Calculated properties

When H2Ba2SOI2 (Cm) is calculated with vdW-DF2, the θD from elastic constants is 146.3 K.
When Hg3STeSe (Cc) is calculated with BEEF-vdW, the θD from elastic constants is 132.5 K.
We ran rigid-ion Morse (force field) on SrMgTi2O6 (Fm-3m) and found that its θD from elastic constants is 700.2 K.
When ordered Mg0.5Hg0.5SnS2 (P2/m) is calculated with r2SCAN, the θD from elastic constants is 205.9 K.
When ordered GeS0.5Se0.25Te0.25 (Cm) is calculated with PBEsol, the θD from elastic constants is 290.6 K.
We ran PBEsol on ordered Na1.5Li0.5SnO3 (P1) and found that its θD from elastic constants is 353.2 K.
We ran PBEsol on Zn3SeTe2 (P3m1) and found that its θD from elastic constants is 237.0 K.
When HfPtPd2 (P4/mmm) is calculated with r2SCAN, the θD from elastic constants is 338.5 K.
When Al2GeSe (I-42d) is calculated with PBEsol, the θD from elastic constants is 337.8 K.
We ran PBEsol on ordered Sc0.25In0.25Al0.5N (C2/m) and found that its θD from elastic constants is 779.9 K.
We ran PBEsol on BAl3SbAs3 (P3m1) and found that its θD from elastic constants is 344.6 K.
When InRu2Cr (R-3m) is calculated with SevenNet-l3i5 (machine-learned potential) (remark: not the ground state), the θD from elastic constants is 268.0 K.
When ordered In0.8Ga0.2As0.2Sb0.8 (R3m) is calculated with PBEsol, the θD from elastic constants is 207.7 K.
When Al2InZr (I-4m2) is calculated with HSE06, the θD from elastic constants is 456.9 K.
When NiCs2Br5 (I4mm) is calculated with r2SCAN, the θD from elastic constants is 115.8 K.
We ran PBEsol on MoSi2C3 (Imm2) and found that its θD from elastic constants is 660.3 K.
When ZrHgTe2 (R-3m) is calculated with PBEsol, the θD from elastic constants is 157.4 K.
We ran PBEsol on TaIrCu2 (I4/mmm) and found that its θD from elastic constants is 327.7 K.
When Pd2PtAl (P4/mmm) is calculated with PBEsol, the θD from elastic constants is 316.4 K.
We ran SevenNet-l3i5 (machine-learned potential) on Bi2CdBa2 (Cmc2_1) and found that its θD from elastic constants is 94.44 K.
We ran PBEsol on Sc4BS3 (Cmmm) and found that its θD from elastic constants is 587.1 K.
When Al3InSc2N6 (Pm) is calculated with SevenNet-l3i5 (machine-learned potential), the θD from elastic constants is 692.9 K.
We ran PBEsol on Ga3In3SbAs5 (Pmm2) and found that its θD from elastic constants is 263.1 K.
When AlZn2SrSi (Imm2) is calculated with HSE06, the θD from elastic constants is 402.9 K.